Simulation summary

Crystal  Symmetry  Case  Theory  Remark  Result
MgFeInO4  Imma  at 300 K  r2SCAN+U  -  lattice thermal conductivity κ_L 20 W/m-K; lattice thermal conductivity κ_pure of isotopically pure material 20 W/m-K; lattice thermal conductivity at a crystallite size of 100 nm 8.6 W/m-K; lattice thermal diffusivity (D_lat) 7.1 mm²/s; C_V 2.76 MJ/(m³ K); anharmonic phonon line width in % of frequency (heat-capacity-weighted average) 1.1
Al7BN8  Cm  at 600 K  r2SCAN  -  lattice thermal conductivity κ_L in the a direction 20 W/m-K; κ_ph ∥ b 19 W/m-K; c-axis lattice thermal conductivity 19 W/m-K
K3ZrIr2O9  P63/mmc  at 600 K  r2SCAN  -  lattice thermal conductivity κ_L in the a direction 1.9 W/m-K; κ_ph ∥ b 1.9 W/m-K; c-axis lattice thermal conductivity 2.3 W/m-K
La2GeO4(CO3)  P-1  at 300 K  r2SCAN  -  lattice thermal conductivity κ_L in the a direction 2.5 W/m-K; κ_ph ∥ b 2.2 W/m-K; c-axis lattice thermal conductivity 2.2 W/m-K
Ag2CdSiS4  Pmn21  at 300 K  r2SCAN  -  lattice thermal conductivity κ_L in the a direction 0.86 W/m-K; κ_ph ∥ b 0.63 W/m-K; c-axis lattice thermal conductivity 0.72 W/m-K
CaMg3O4  Pmmm  at 600 K  r2SCAN  -  lattice thermal conductivity κ_L in the a direction 6.3 W/m-K; κ_ph ∥ b 4.7 W/m-K; c-axis lattice thermal conductivity 4.2 W/m-K
Ca2HfZrN4  P2/m  at a temperature of 600 K  r2SCAN  -  lattice thermal conductivity κ_L 4.5 W/m-K; lattice thermal conductivity κ_pure of isotopically pure material 4.5 W/m-K; lattice thermal conductivity at a crystallite size of 100 nm 3.6 W/m-K; lattice thermal diffusivity (D_lat) 1.5 mm²/s; C_V 2.96 MJ/(m³ K); anharmonic phonon line width in % of frequency (heat-capacity-weighted average) 5.3
alpha-Hg2MoO4  C2/c  at 300 K  r2SCAN+rVV10  -  lattice thermal conductivity κ_L in the a direction 2.3 W/m-K; κ_ph ∥ b 1.0 W/m-K; c-axis lattice thermal conductivity 2.5 W/m-K
InGaSeS  P-3m1  at a temperature of 300 K  r2SCAN+rVV10  -  lattice thermal conductivity κ_L 14 W/m-K; lattice thermal conductivity κ_pure of isotopically pure material 14 W/m-K; lattice thermal conductivity at a crystallite size of 100 nm 7.0 W/m-K; lattice thermal diffusivity (D_lat) 9.1 mm²/s; C_V 1.51 MJ/(m³ K); anharmonic phonon line width in % of frequency (heat-capacity-weighted average) 0.57
cubic perovskite RbMgF3  Pm-3m  at 600 K  r2SCAN  -  lattice thermal conductivity κ_L 2.9 W/m-K; lattice thermal conductivity κ_pure of isotopically pure material 3.0 W/m-K; lattice thermal conductivity at a crystallite size of 100 nm 2.6 W/m-K; lattice thermal diffusivity (D_lat) 0.98 mm²/s; C_V 2.99 MJ/(m³ K); anharmonic phonon line width in % of frequency (heat-capacity-weighted average) 5.6
Ba3Lu4O9  R3  at a temperature of 300 K  r2SCAN  -  lattice thermal conductivity κ_L in the a direction 1.6 W/m-K; κ_ph ∥ b 1.6 W/m-K; c-axis lattice thermal conductivity 1.8 W/m-K
MgNiPdO4  Imma  at a temperature of 600 K  r2SCAN+U  -  lattice thermal conductivity κ_L in the a direction 13 W/m-K; κ_ph ∥ b 19 W/m-K; c-axis lattice thermal conductivity 13 W/m-K
BaScSe2F  P4/mmm  at a temperature of 600 K  r2SCAN  -  lattice thermal conductivity κ_L 2.3 W/m-K; lattice thermal conductivity κ_pure of isotopically pure material 2.3 W/m-K; lattice thermal conductivity at a crystallite size of 100 nm 2.1 W/m-K; lattice thermal diffusivity (D_lat) 1.4 mm²/s; C_V 1.70 MJ/(m³ K); anharmonic phonon line width in % of frequency (heat-capacity-weighted average) 5.2
BaGa4Sb2O12  I4/m  at a temperature of 300 K  r2SCAN  -  lattice thermal conductivity κ_L in the a direction 4.8 W/m-K; κ_ph ∥ b 4.8 W/m-K; c-axis lattice thermal conductivity 7.2 W/m-K
Ba2Fe3O8  P-1  at a temperature of 600 K  r2SCAN+U  -  lattice thermal conductivity κ_L 1.9 W/m-K; lattice thermal conductivity κ_pure of isotopically pure material 1.9 W/m-K; lattice thermal conductivity at a crystallite size of 100 nm 1.7 W/m-K; lattice thermal diffusivity (D_lat) 0.68 mm²/s; C_V 2.76 MJ/(m³ K); anharmonic phonon line width in % of frequency (heat-capacity-weighted average) 6.7
half-Heusler HfRhSb  -  at a temperature of 600 K  r2SCAN  -  lattice thermal conductivity κ_L 8.9 W/m-K; lattice thermal conductivity κ_pure of isotopically pure material 9.0 W/m-K; lattice thermal conductivity at a crystallite size of 100 nm 6.2 W/m-K; lattice thermal diffusivity (D_lat) 4.5 mm²/s; C_V 2.00 MJ/(m³ K); anharmonic phonon line width in % of frequency (heat-capacity-weighted average) 1.0
SrCuP2O7  P21/c  at a temperature of 600 K  r2SCAN  -  lattice thermal conductivity κ_L in the a direction 1.2 W/m-K; κ_ph ∥ b 1.8 W/m-K; c-axis lattice thermal conductivity 1.6 W/m-K
double perovskite Sr2CaTeO6  -  at a temperature of 300 K  r2SCAN  -  lattice thermal conductivity κ_L in the a direction 2.6 W/m-K; κ_ph ∥ b 2.5 W/m-K; c-axis lattice thermal conductivity 2.8 W/m-K
Ba3In(BO3)3  R-3  at a temperature of 300 K  r2SCAN  -  lattice thermal conductivity κ_L in the a direction 2.3 W/m-K; κ_ph ∥ b 2.3 W/m-K; c-axis lattice thermal conductivity 3.0 W/m-K
BeZnGe2As4  I-42m  at 300 K  r2SCAN  -  lattice thermal conductivity κ_L 29 W/m-K; lattice thermal conductivity κ_pure of isotopically pure material 30 W/m-K; lattice thermal conductivity at a crystallite size of 100 nm 10 W/m-K; lattice thermal diffusivity (D_lat) 16 mm²/s; C_V 1.76 MJ/(m³ K); anharmonic phonon line width in % of frequency (heat-capacity-weighted average) 0.39
CoGeRuO6  P-31c  at 600 K  r2SCAN+U  metallic, and in good metals electrons carry most of the heat; the lattice part leaves out scattering by electrons, so may be too high  lattice thermal conductivity κ_L in the a direction 4.4 W/m-K; κ_ph ∥ b 4.4 W/m-K; c-axis lattice thermal conductivity 3.3 W/m-K
BaLaAlO4  P212121  at 600 K  r2SCAN  -  lattice thermal conductivity κ_L 1.4 W/m-K; lattice thermal conductivity κ_pure of isotopically pure material 1.4 W/m-K; lattice thermal conductivity at a crystallite size of 100 nm 1.3 W/m-K; lattice thermal diffusivity (D_lat) 0.54 mm²/s; C_V 2.59 MJ/(m³ K); anharmonic phonon line width in % of frequency (heat-capacity-weighted average) 5.8
Sc2CF2  R-3m  at a temperature of 600 K  r2SCAN+rVV10  -  lattice thermal conductivity κ_L in the a direction 13 W/m-K; κ_ph ∥ b 13 W/m-K; c-axis lattice thermal conductivity 1.7 W/m-K
MoGe2  Pnma  at 300 K  r2SCAN  metallic, and in good metals electrons carry most of the heat; the lattice part leaves out scattering by electrons, so may be too high  lattice thermal conductivity κ_L 16 W/m-K; lattice thermal conductivity κ_pure of isotopically pure material 19 W/m-K; lattice thermal conductivity at a crystallite size of 100 nm 9.9 W/m-K; lattice thermal diffusivity (D_lat) 6.6 mm²/s; C_V 2.43 MJ/(m³ K); anharmonic phonon line width in % of frequency (heat-capacity-weighted average) 0.36
nickel trifluoride  R-3  at a temperature of 600 K  r2SCAN+U  -  lattice thermal conductivity κ_L 5.5 W/m-K; lattice thermal conductivity κ_pure of isotopically pure material 5.5 W/m-K; lattice thermal conductivity at a crystallite size of 100 nm 4.5 W/m-K; lattice thermal diffusivity (D_lat) 1.5 mm²/s; C_V 3.62 MJ/(m³ K); anharmonic phonon line width in % of frequency (heat-capacity-weighted average) 4.5
LiVPO4  Cmcm  at a temperature of 600 K  r2SCAN+U  -  lattice thermal conductivity κ_L 6.9 W/m-K; lattice thermal conductivity κ_pure of isotopically pure material 6.9 W/m-K; lattice thermal conductivity at a crystallite size of 100 nm 5.4 W/m-K; lattice thermal diffusivity (D_lat) 1.9 mm²/s; C_V 3.59 MJ/(m³ K); anharmonic phonon line width in % of frequency (heat-capacity-weighted average) 5.0
Ba5Ta4O15  P-3m1  at a temperature of 600 K  r2SCAN  -  lattice thermal conductivity κ_L in the a direction 2.3 W/m-K; κ_ph ∥ b 2.3 W/m-K; c-axis lattice thermal conductivity 1.5 W/m-K
BaNb8O14  Pbam  at 600 K  r2SCAN  -  lattice thermal conductivity κ_L in the a direction 2.7 W/m-K; κ_ph ∥ b 3.2 W/m-K; c-axis lattice thermal conductivity 3.9 W/m-K
Na2O2  P-62m  at 300 K  r2SCAN  -  lattice thermal conductivity κ_L in the a direction 4.8 W/m-K; κ_ph ∥ b 4.8 W/m-K; c-axis lattice thermal conductivity 4.7 W/m-K
BaMg2Se3  Immm  at a temperature of 600 K  r2SCAN+rVV10  -  lattice thermal conductivity κ_L in the a direction 1.1 W/m-K; κ_ph ∥ b 1.6 W/m-K; c-axis lattice thermal conductivity 0.91 W/m-K
RbTaWO6  Ima2  at 300 K  r2SCAN  -  lattice thermal conductivity κ_L 2.0 W/m-K; lattice thermal conductivity κ_pure of isotopically pure material 2.0 W/m-K; lattice thermal conductivity at a crystallite size of 100 nm 1.9 W/m-K; lattice thermal diffusivity (D_lat) 0.98 mm²/s; C_V 2.04 MJ/(m³ K); anharmonic phonon line width in % of frequency (heat-capacity-weighted average) 3.3
ZnP3  Pmmn  at 300 K  r2SCAN  metallic, and in good metals electrons carry most of the heat; the lattice part leaves out scattering by electrons, so may be too high  lattice thermal conductivity κ_L in the a direction 13 W/m-K; κ_ph ∥ b 15 W/m-K; c-axis lattice thermal conductivity 11 W/m-K